{"formula": "triclinic Ag1 As1 O4 Pb1", "sg": "P-1, triclinic", "xc": "r2SCAN meta-GGA", "mean electron effective mass [m_e]": 0.79}
{"formula": "monoclinic ordered In0.5Al0.5Se", "sg": "Cm, monoclinic", "xc": "r2SCAN+rVV10", "formation energy [eV/atom]": -0.77}
{"formula": "orthorhombic Ag1 Br4 Cu2 Tl1", "sg": "I222, orthorhombic", "xc": "r2SCAN+rVV10 shifted to the HSE06 gap", "refractive index at 589 nm (along a)": 2.23, "refractive index at 589 nm (along b)": 2.19, "refractive index at 589 nm (along c)": 2.17}
{"formula": "C12H24Si3", "sg": "Fdd2", "xc": "HSE06 hybrid DFT", "theoretical band gap [eV]": 5.87}
{"formula": "tetragonal ordered CdSn0.5Ge0.5As2", "sg": "I-4, tetragonal", "xc": "r2SCAN+rVV10", "mean Bader charge (Cd) [e]": 0.55, "mean Bader charge (Sn) [e]": 0.83, "mean Bader charge (Ge) [e]": 0.56, "mean Bader charge (As) [e]": -0.62}
{"formula": "orthorhombic In3 Y2 Zn3", "sg": "Pmmm, orthorhombic", "xc": "r2SCAN meta-GGA", "states at the Fermi level [per eV per atom]": 0.42}
{"formula": "tetragonal Cu3 Ge4 Pt1 Y2", "sg": "P-4m2, tetragonal", "xc": "r2SCAN meta-GGA", "bulk modulus [GPa]": 116}
{"formula": "monoclinic Ba3 C4 Ir1", "sg": "C2/m, monoclinic", "xc": "r2SCAN meta-GGA", "plasma frequency [eV]": 2.43, "rms Fermi velocity [×10⁵ m/s]": 3.75, "resistivity times mean free path [×10⁻¹⁶ Ω m²]": 33.7, "lowest plasma frequency [eV]": 1.94, "highest plasma frequency [eV]": 2.76, "resistivity times mean free path along best axis [×10⁻¹⁶ Ω m²]": 26.3}
{"formula": "monoclinic Cr1 Cu1 Rb1 S1 Se1 Te1", "sg": "P2_1/m, monoclinic", "xc": "r2SCAN meta-GGA", "net magnetic moment [μB/atom]": 0.43}
{"formula": "tetragonal Nb1 Pt14 Ti1", "sg": "P4/mmm, tetragonal", "xc": "r2SCAN meta-GGA", "resistivity times mean free path along worst axis [×10⁻¹⁶ Ω m²]": 12.9}
{"formula": "monoclinic Ac2 O6 Pt1 Zn1", "sg": "P2_1/c, monoclinic", "xc": "r2SCAN meta-GGA", "energy above hull [meV/atom]": 0.0, "cohesive energy [eV/atom]": 5.58, "density [g/cm³]": 10.24, "formation energy with spin-orbit coupling [eV/atom]": -2.458}
{"formula": "tetragonal Mg1 Pt6 Sb1", "sg": "P4/mmm, tetragonal", "xc": "r2SCAN meta-GGA", "mean Bader charge (Mg) [e]": 1.66, "mean Bader charge (Pt) [e]": -0.46, "mean Bader charge (Sb) [e]": 1.12}
{"formula": "tetragonal Mn1 Nb1 Ta1", "sg": "I4mm, tetragonal", "xc": "r2SCAN meta-GGA", "mean Bader charge (Ta) [e]": 0.28, "mean Bader charge (Nb) [e]": 0.45, "mean Bader charge (Mn) [e]": -0.72}
{"formula": "hexagonal As1 C2 Cr4 Ga1", "sg": "P-6m2, hexagonal", "xc": "r2SCAN meta-GGA", "elastic constant (C11) [GPa]": 263, "elastic constant (C12) [GPa]": 109, "elastic constant (C13) [GPa]": 84.0, "elastic constant (C33) [GPa]": 252, "elastic constant (C44) [GPa]": 104}
{"formula": "rhombohedral Ba1 Ca2 La1", "sg": "R3m, rhombohedral", "xc": "r2SCAN meta-GGA", "theoretical band gap [eV]": 0.00}
{"formula": "Na5TeO6", "sg": "C2/m", "xc": "r2SCAN meta-GGA", "nearest neighbours (Te–O) [Å]": 1.94, "nearest neighbours (Na–O) [Å]": 2.29}
{"formula": "LaFeAl3", "sg": "Pm-3m", "xc": "r2SCAN meta-GGA", "wavelength (dip in reflectance) [nm]": 420, "reflectance (dip in reflectance) [%]": 43}
{"formula": "hexagonal Ce1 Pb1 Rh1", "sg": "P-62m, hexagonal", "xc": "r2SCAN meta-GGA", "plasma frequency [eV]": 1.58, "rms Fermi velocity [×10⁵ m/s]": 1.06, "resistivity times mean free path [×10⁻¹⁶ Ω m²]": 28.9, "lowest plasma frequency [eV]": 1.13, "highest plasma frequency [eV]": 2.22, "resistivity times mean free path along best axis [×10⁻¹⁶ Ω m²]": 15.4}
{"formula": "Ce2TeS2", "sg": "P-3m1", "xc": "r2SCAN+rVV10", "mean Bader charge (Ce) [e]": 1.84, "mean Bader charge (Te) [e]": -1.21, "mean Bader charge (S) [e]": -1.24}
{"formula": "tetragonal Cu12 Sc1", "sg": "I4/mmm, tetragonal", "xc": "r2SCAN meta-GGA", "elastic constant (C11) [GPa]": 243, "elastic constant (C12) [GPa]": 91.1, "elastic constant (C13) [GPa]": 104, "elastic constant (C33) [GPa]": 222, "elastic constant (C44) [GPa]": 45.0, "elastic constant (C66) [GPa]": 34.9}
{"formula": "cubic Mg1 Pd1 Zn4", "sg": "F-43m, cubic", "xc": "r2SCAN meta-GGA", "states at the Fermi level per eV per atom of its element (Pd 4d)": 0.14, "states at the Fermi level per eV per atom of its element (Zn 3d)": 0.004}
{"formula": "tetragonal Ag3 Au12 Zn1", "sg": "P4/mmm, tetragonal", "xc": "r2SCAN meta-GGA", "permittivity at 633 nm (ε1)": -14, "permittivity at 633 nm (ε2)": 2.9}
{"formula": "skutterudite Sn3Ir2Te3", "xc": "r2SCAN+rVV10", "mean Bader basin volume (Sn) [Å³]": 22.6, "mean Bader basin volume (Ir) [Å³]": 22.8, "mean Bader basin volume (Te) [Å³]": 30.1}
{"formula": "monoclinic As4 Ba3 Pd2", "sg": "C2/m, monoclinic", "xc": "r2SCAN+rVV10", "volume [Å³/atom]": 26.1}